First-principles data

simple cubic silicon, started as R-3m by DFT (r2SCAN) (remark: doubtful: it includes the strain energy of another functional's geometry) → energy relative to the Pm-3m phase 2.02 meV per atom